When monoclinic Ag2PtF8 (C2/m, No. 12) is calculated with DFT-r2SCAN, the theoretical bandgap energy is 0.43 eV. We ran DFT-r2SCAN on YMgAl (Imma) and found that its theoretical bandgap energy is 0.00 eV. When orthorhombic Ra2YV3O8 (Cmmm, No. 65) is calculated with DFT-HSE06, the theoretical bandgap energy is 1.18 eV. When AuSbAs2 (R3m) is calculated with DFT-HSE06, the theoretical bandgap energy is 0.00 eV.